DFT results

Q: What does r2SCAN on HSE06 geometries give for the nitrogen-silicon pair (N_O–Si_In) in bixbyite In2O3 (charge +3, spin 1/2, on the In site with 6 O at a mean 2.19 Å, about C1 symmetry, nucleus: In with 5 O at 2.09 to 2.31 Å, 3.56 Å from the atom with the most spin) (remark: the isotropic part lacks core polarization)?
A: The ¹¹⁵In isotropic hyperfine constant is -24.5 MHz and the axial component of the ¹¹⁵In hyperfine tensor, (A∥ − a_iso)/2 is -0.24 MHz.

Task: estimate the PBEsol on HSE06 geometries result for the hafnium-oxygen pair (Hf_In–O_i) in monoclinic InGaZnO4 [P2/m, No. 10] (Ga and Zn ordered in rows, charge +2, spin 1/2, on the In site with 6 O at a mean 2.19 Å, about Cs symmetry, nucleus: In with 6 O at 2.16 to 2.24 Å, 4.76 Å from the atom with the most spin) (remark: the isotropic part lacks core polarization).
Answer: ¹¹⁵In isotropic hyperfine constant -12.9 MHz and axial component of the ¹¹⁵In hyperfine tensor, (A∥ − a_iso)/2 0.11 MHz